Simulation summary

Within r²SCAN, the (101) surface plane of Ni₂TlS₂ (I4/mmm) (10.7 Å film) is found to have a surface energy per unit area of 0.43 J m-2.
The (110) surface plane of MgO (11.9 Å film) was studied in r²SCAN+rVV10, where its E_vac − E_VBM equals 4.86 eV. In the lab, MgO (Fm-3m) shows an ionisation energy of 6.7 eV (MIES).
Within r²SCAN, substitutional sulfur on the chlorine site (S_Cl) in a sheet of ordered VCl₁.₅Br₁.₅ (16.7% S) (remark: doubtful: the cells may differ in a second way, such as a distortion that only some of them made, so their differences needn't come from the stated change) is found to have an E_vac − E_VBM of 6.61 eV.
AgLiCl₂ (R-3m) was studied in r²SCAN, where its volume equals 19.2 A^3/atom.
The (110) surface of SnGe (F-43m) (4.3 Å film, hydrogen-capped) was studied in vdW-DF-cx, where its EA equals 3.46 eV.
ordered In₀.₅Ga₀.₅Se (Pmn2₁) was studied in PET-OMAD-S (machine-learned potential), where its bulk modulus equals 30 GPa.
A 2D form of ordered GeS₀.₅Se₀.₅ (Pmc2₁) (2 layers) was studied in HSE06@PBE (remark: doubtful), where its EA equals 3.21 eV.
Within PET-OMAD-S (machine-learned potential), the (11-20) surface of GaAl3N3P (P3m1) (5.0 Å film) is found to have a surface energy per unit area of 1.31 J m-2.
Within rigid-ion Morse (force field), MgZn₂O₃ (Cmc2₁) is found to have a volume of 11.8 A^3/atom.
Within PBEsol, a neutral zirconium-on-molybdenum antisite defect (ZrMo) in ZrMoN₂ (P-6m2) (36-atom cell) is found to have a mean outward NN displacement Δr around the defect of 0.070 angstrom and a largest atomic shift in the host crystal of 0.070 angstrom.
Br substituting for S in HfReS2Se2 (P-6m2) (1 in 8) was studied in LDA, where its density of electronic states g(E) within roughly 0.4 eV on either side of the Fermi level equals 0.535 states/eV per atom.
Within PET-OMat-S (machine-learned potential), the (11-20) surface plane of CdMnS₂ (R3m) (4.1 Å film) (remark: not the ground state) is found to have a surface energy per unit area of 0.35 J m-2.
CrFeRh₂ (Pmmm) was studied in revPBE (remark: doubtful), where its total magnetic moment per atom equals 0.51 μB per atom.
The (010) surface plane of CoCuSi₂ (Pmc2₁) (17.0 Å film) was studied in WC (remark: doubtful: it includes the strain energy of another functional's geometry), where its surface energy per unit area equals 2.03 J m-2.
In₂AlGa₃Sb₂As₄ (C2) was studied in r²SCAN, where its volume equals 26.7 A^3/atom.
Within PBE+D3, In substituting for Si in Mg2SnSiN4 (I-4) (1 in 4) (remark: doubtful) is found to have a net magnetic moment of the simulation cell (spin only) of 0.000 μ_B and a largest local spin magnetic moment μ_spin of 0.000 μ_B.
The (0001) surface plane of Ag (R-3m) (4.7 Å film) was studied in PBE (remark: doubtful), where its density of electronic states g(E) within roughly 0.2 eV on either side of the Fermi level equals 0.298 states/eV per atom.
Within PBEsol, the (100) surface of rutile SnO2 (P42/mnm) (7.2 Å film) is found to have a mean nearest-neighbour distance of 2.029 angstrom, a film thickness measured between the outermost atomic centers of 6.884 angstrom and a minimum nearest-neighbour distance of 2.010 angstrom.
A neutral Pd vacancy in LiPd2Sn (Fm-3m) (32-atom cell) was studied in vdW-DF-cx, where its density of electronic states g(E) within roughly 0.4 eV on either side of the Fermi level equals 0.386 states/eV per atom.
Within vdW-DF-C09, the (001) surface plane of LiBeAs (P4/nmm) (6.1 Å film) is found to have a surface energy per unit area of 0.55 J m-2.
SiO₂ (P6₃22) was studied in LDA, where its computed max. energy gap near E_F equals 5.324 eV and its computed occupied-unoccupied gap equals 5.324 eV. In experiments on SiO2 (amorphous), the band gap is 8.9 eV (approximate).
Ca substituting for Sc in ScAlSb2 (R3m) (1 in 7) was studied in r²SCAN (remark: doubtful: the moment doesn't fit the electron count, so bands are partly filled on this k-mesh), where its net magnetic moment of the simulation cell (spin only) equals 0.501 μ_B and its largest local spin magnetic moment μ_spin equals 0.038 μ_B.
The (100) surface of SnSiO4 (P-421m) (9.1 Å film) was studied in LDA (remark: doubtful: it includes the strain energy of another functional's geometry), where its surface energy per unit area equals 1.43 J m-2.
Substitutional chlorine on the tellurium site (ClTe) in ordered Cd₀.₇₅Zn₀.₂₅Te (P-43m) (1 in 16) was studied in PBE, where its lattice parameter a equals 6.494 angstrom, its doped-site bond distance d_avg, averaged over the 4 nearest neighbours equals 2.889 angstrom and its relative change in mean atomic volume equals 0.363 %.
Within r²SCAN, NaLiNb2O6 (C2/c) is found to have a ΔH_f of -2.72 eV atom⁻¹.
Within revTPSS, a neutral S vacancy (site 2 of 6) in Sn2S3Se (P3m1) (36-atom cell, from the pure elements) (remark: doubtful: it includes the strain energy of another functional's geometry) is found to have an E_form of 1.35 eV.
Within PBEsol, the (11-20) surface plane of PbCdSe₂ (R-3m) (6.2 Å film) is found to have a surface energy per unit area of 0.53 J m-2.
Within PBE+D3(BJ), hexagonal CdS (remark: doubtful: it includes the strain energy of another functional's geometry) is found to have a ΔH_f of -0.68 eV atom⁻¹. In experiments on it, the formation enthalpy is -144.3 kJ/mol (wurtzite, 298 K).
Within r²SCAN, the (11-20) surface plane of O3-type NaCrS₂ (7.1 Å film) is found to have an EA of 3.99 eV.
Within LDA, a neutral sodium vacancy (VNa) (site 1 of 2) in Na₂Zn₃Te₄ (P-43m) (36-atom cell) is found to have a mean outward NN displacement Δr around the defect of -0.260 angstrom and a largest atomic shift in the host crystal of 0.260 angstrom.
The (11-20) surface plane of HfMoN₂ (P-6m2) (5.5 Å film) was studied in PBE, where its workfunction equals 3.54 eV.
Within r²SCAN, ordered PtGe₀.₅Si₀.₅ (Pmn2₁) is found to have a volume of 15.8 A^3/atom.